{"formula": "(001)-oriented AgSr₈ surface", "sg": "I4/mmm, No. 139", "case": "4.4 Å slab", "xc": "PBEsol", "remark": "doubtful", "N(E) within ~0.2 eV of EF [states/eV per atom]": 0.946}
{"formula": "(110)-oriented GaCoRuTa surface", "sg": "F4̄3m, No. 216", "case": "4.3 Å slab", "xc": "r²SCAN", "N(E) within ~0.2 eV of EF [states/eV per atom]": 0.532, "spin polarization P close to the Fermi level [%]": -37.20, "maximum local spin moment [Bohr magnetons]": 0.694}
{"formula": "(112̄0)-oriented RhHf₃S₆ surface", "sg": "R3̄, No. 148", "case": "9.1 Å slab", "xc": "r²SCAN+SOC", "N(E) within ~0.2 eV of EF [states/eV per atom]": 0.282}
{"formula": "MoV₂Te₆", "sg": "C2/m, No. 12", "xc": "HSE06+D3(BJ)", "N(E) within ~0.2 eV of EF [states/eV per atom]": 0.219}
{"formula": "CaNbB4", "case": "(11-20) film, about 8 Å thick", "xc": "HISS", "N(E) within ~0.2 eV of EF [states/eV per atom]": 0.294}
{"formula": "PtTaS₂Se₂", "sg": "Cm, No. 8", "case": "two-dimensional crystal, 4-layer-thick film", "xc": "HSE12s", "N(E) within ~0.2 eV of EF [states/eV per atom]": 0.501}
{"formula": "(100)-oriented Ni₂TiHf surface", "sg": "P2₁/m, No. 11", "case": "9.5 Å slab", "xc": "PBEsol", "N(E) within ~0.2 eV of EF [states/eV per atom]": 0.844}
{"formula": "AlCuPt", "sg": "F4̄3m, No. 216", "xc": "HSE06", "N(E) within ~0.2 eV of EF [states/eV per atom]": 0.283, "avg. Fermi velocity vF [10⁵ m/s]": 10.78}
{"formula": "AuMoZr₂", "sg": "P4/mmm, No. 123", "xc": "optB88-vdW", "N(E) within ~0.2 eV of EF [states/eV per atom]": 0.789, "avg. Fermi velocity vF [10⁵ m/s]": 3.938}
{"formula": "Ni₃P (trinickel phosphide)", "sg": "Cmcm, No. 63", "xc": "r²SCAN", "N(E) within ~0.2 eV of EF [states/eV per atom]": 0.411}
{"formula": "Bi₂Sc₂Sr₂S", "sg": "I4/mmm, No. 139", "xc": "LDA", "N(E) within ~0.2 eV of EF [states/eV per atom]": 1.095}
{"formula": "(101̄0)-oriented AlAg₂Ba surface", "sg": "R3̄m, No. 166", "case": "7.9 Å slab", "xc": "r²SCAN+D3(BJ)", "N(E) within ~0.2 eV of EF [states/eV per atom]": 0.597}
{"formula": "TiHf₂Te₆", "sg": "R3̄, No. 148", "xc": "rMS-RPBEl", "N(E) within ~0.2 eV of EF [states/eV per atom]": 0.362}
{"formula": "(100)-oriented Y₂La₂Ge₂O surface", "sg": "I4/mmm, No. 139", "case": "9.1 Å slab", "xc": "HISS", "N(E) within ~0.2 eV of EF [states/eV per atom]": 0.693}
{"formula": "(110)-oriented Pd₄RuSc₅ surface", "sg": "P4/mmm, No. 123", "case": "9.1 Å slab", "xc": "HSE06", "remark": "doubtful", "N(E) within ~0.2 eV of EF [states/eV per atom]": 0.461}
{"formula": "NiTaB", "sg": "Cmcm, No. 63", "xc": "r²SCAN+rVV10", "N(E) within ~0.2 eV of EF [states/eV per atom]": 0.317}